First-principles data

We ran transition-state theory on r²SCAN+rVV10 on the reaction HfCp(OMe)3 → Hf(C5H5)(OMe)2* + OMe* (HfCp(OMe)3 = (cyclopentadienyl)trimethoxohafnium) at a full inhibitor layer of acetylacetone (enol) (bound by Hacac → C5H7O2* + ½ H2; 2.7 per nm²) on bare Cu(111) (1.48 nm² cell, gas at 10 Pa) (remark: not checked against measurements; a product has no bond to the surface, and might desorb; an unconfirmed saddle; the inhibitors move aside, over an unknown barrier; the product can fall back, so it assumes a further step that takes 1 s; with estimated vibrations) and found that its log10 of the net rate per site in s⁻¹, ignoring competing reactions (150 °C) is -7.6, its log10 of the net rate per site in s⁻¹, ignoring competing reactions (250 °C) is -9.3 and its log10 of the net rate per site in s⁻¹, ignoring competing reactions (350 °C) is -10.4.

When the reaction O-H* + CoCp2 → O-Co(C5H5)* + CpH (CoCp2 = bis(cyclopentadienyl)cobalt) on non-crystalline HfO2 with 6.7 surface OH groups per square nanometer (1.19 nm² cell, gas at 10 Pa) is calculated with transition-state theory on optB88-vdW//r²SCAN+rVV10 (remark: r2SCAN+rVV10 missed its lab check on sticking probabilities; a spin crossing wasn't calculated; its electronic state is in doubt; one patch of a glass that a learned potential made), the log10 of the net rate per site in s⁻¹, ignoring competing reactions (150 °C) is -5.0, the log10 of the net rate per site in s⁻¹, ignoring competing reactions (250 °C) is -4.0, the log10 of the net rate per site in s⁻¹, ignoring competing reactions (350 °C) is -3.4 and the log10 of the net rate per site in s⁻¹, ignoring competing reactions (450 °C) is -3.0.